Crystal  Space group  System  Functional  Remark  ω_max(Γ) [1/cm]
Cd3 S4 Se1 Zn2  R3m, #160  uniaxial [11-20] strain of -1.5%  MACE-MPA-0 (machine-learned potential)  without LO-TO splitting  308
Hf1 Se3 Te1 Zr1  P3m1, #156  +2% isotropic strain within the (0001) plane  rVV10  without LO-TO splitting  225
Ba2 Ca2 O1 P2  I4/mmm, #139  -  PBEsol  without LO-TO splitting  365
In4 P1 Sb3  R3m, #160  -1.5% isotropic strain within the (0001) plane  PET-OMAD-S (machine-learned potential)  without LO-TO splitting  295